TPSS gives V3S4 [C2/m] a calculated band gap of 0.00 eV. HISS predicts that a Pd2CaSb(100) slab [Pnma] (slab thickness = 11.3 Å) has a calculated band gap of 0.00 eV. sX-LDA predicts that CuLiBa2As2 [Amm2] has a calculated band gap of 0.62 eV. HISS predicts that Cr2MoNbC2 [P4mm] has a calculated band gap of 0.00 eV. HSE06 hybrid DFT predicts that a SnHfS2(10-10) slab [R-3m] (slab thickness = 10.0 Å) has a calculated band gap of 0.00 eV. rev-vdW-DF2 predicts that a sheet of AlLiP2S6 [C2/c] (2L) has a calculated band gap of 2.71 eV. HSE06 hybrid DFT predicts that Hg2Mg2SeTe3 [Pm] has a calculated band gap of 1.40 eV. HSE06 hybrid DFT gives CdLiRbS2 [F222] a calculated band gap of 3.05 eV. DFT (PBEsol) gives Ti3VPd8 [C2/m] (remark: doubtful: it relaxed to a cell whose proportions differ from the given one's by over 8%) a calculated band gap of 0.00 eV. HSEsol gives an InHg2AgS4(010) slab [Cm] (slab thickness = 4.1 Å) a calculated band gap of 2.78 eV. HSEsol gives a RuMoV(100) slab [P4/nmm] (slab thickness = 6.0 Å) a calculated band gap of 0.00 eV. DFT (PBEsol) gives a (100) film of ZnCaBa (slab thickness of about 14 Å, indexed in the ordered cell, Ca atoms nearest the surface replaced with Sr) a calculated band gap of 0.00 eV. HSE06 hybrid DFT gives Pt4Ru5 [I4/mmm] a calculated band gap of 0.00 eV. r2SCAN meta-GGA predicts that a Ga3In2AsSb4(11-20) slab [R3m] (slab thickness = 4.4 Å) has a calculated band gap of 1.35 eV. vdW-DF-cx predicts that a GaIn4AsSb4(100) slab [I-4m2] (slab thickness = 9.0 Å) has a calculated band gap of 0.62 eV. HISS gives an Al4Ni2Co(0001) slab [R-3m] (slab thickness = 6.5 Å) a calculated band gap of 0.00 eV. HSE06 hybrid DFT predicts that a BiPtS(001) slab [P213] (slab thickness = 6.3 Å) has a calculated band gap of 0.67 eV. DFT (PBEsol) gives Ti4CrWGa4 [P4/m] a calculated band gap of 0.00 eV. HSE06 hybrid DFT predicts that a (010) film of Mn2GeO4 (~14 Å thick, outermost Mn replaced by Mg) (remark: doubtful) has a calculated band gap of 2.09 eV. mBEEF predicts that a Zn2Pd8Pt(100) slab [C2/m] (slab thickness = 20.1 Å) has a calculated band gap of 0.00 eV. HSE06 hybrid DFT gives Bi2CaO4 [C2/m] a calculated band gap of 2.80 eV. HISS predicts that the (110) surface of CaScAu4 [P4/mmm] (10.1 Å film) has a calculated band gap of 0.00 eV. HSE12s predicts that an Al2ZnSc2(100) slab [P4/mbm] (slab thickness = 13.1 Å) has a calculated band gap of 0.00 eV. GW (G0W0 from PBE) gives TaScCa2O6 [Fm-3m] a calculated band gap of 5.04 eV.